Calculations on Ba5Ge3H (I4/mcm) with PBE+D3(BJ) yield a lowest optical phonon at the zone centre (negative if imaginary) of 22.11 cm⁻¹.

Calculations on TiSi2O6 (C222) with DFT-PBE yield a lowest optical phonon at the zone centre (negative if imaginary) of -48.42 cm⁻¹ and a mean electronic relative permittivity of 2.759.

With GFN1-xTB (tight binding), we obtain for ordered W0.5Mo0.5Se2 (P-6m2) ((0001)-plane biaxial strain: +2.25%) a lowest optical phonon at the zone centre (negative if imaginary) of 17.44 cm⁻¹.

Calculations on SnSiGe2 (P3m1) with DFT-r2SCAN yield a lowest optical phonon at the zone centre (negative if imaginary) of 44.65 cm⁻¹.

Calculations on AlGaAu6H12 (R-3m) with SevenNet-l3i5 (machine-learned potential) yield a lowest optical phonon at the zone centre (negative if imaginary) of -75.21 cm⁻¹.

Calculations on ordered Sn0.7Si0.3 (Imm2) with PET-OMAD-S (machine-learned potential) yield a lowest optical phonon at the zone centre (negative if imaginary) of 23.01 cm⁻¹.

With DFT-PBEsol, we obtain for an ultrathin sheet of vanadium dioxide (VO2) a lowest optical phonon at the zone centre (negative if imaginary) of 300.9 cm⁻¹.

Calculations on ordered In0.75Ga0.25 (Cmmm) (pressurized to 2 GPa) with DFT (LDA) yield a lowest optical phonon at the zone centre (negative if imaginary) of 23.09 cm⁻¹.

With SevenNet-l3i5 (machine-learned potential), we obtain for Sn2Si3C4Ge (Cm) a lowest optical phonon at the zone centre (negative if imaginary) of 63.89 cm⁻¹.

With SevenNet-0 (machine-learned potential), we obtain for Au3IrN (Pm-3m) a lowest optical phonon at the zone centre (negative if imaginary) of -63.76 cm⁻¹.

With optB88-vdW, we obtain for Ca3La3Sn2 (Pmmm) a lowest optical phonon at the zone centre (negative if imaginary) of 48.96 cm⁻¹.

Calculations on WMo3S8 (Pmm2) with GFN1-xTB (tight binding) (remark: doubtful: it relaxed to a cell whose proportions differ from the given one's by over 8%) yield a lowest optical phonon at the zone centre (negative if imaginary) of 21.71 cm⁻¹.

Calculations on LiAsI4 (C2/m) with PBE+D3(BJ) yield a lowest optical phonon at the zone centre (negative if imaginary) of 44.59 cm⁻¹, a mean electronic relative permittivity of 7.635 and a long-wavelength refractive index (mean over directions) of 2.763.

Calculations on α-alane (aluminum hydride) (ε_[0001] = +1%, uniaxial) with DFT-PBE yield a lowest optical phonon at the zone centre (negative if imaginary) of 306.5 cm⁻¹.

Calculations on ordered In0.5Al0.5Sb (P3m1) with DFT-PBE yield a lowest optical phonon at the zone centre (negative if imaginary) of 37.48 cm⁻¹.

Calculations on CdPb2Cl6 (I4/mmm) with DFT-PBE yield a lowest optical phonon at the zone centre (negative if imaginary) of -48.25 cm⁻¹.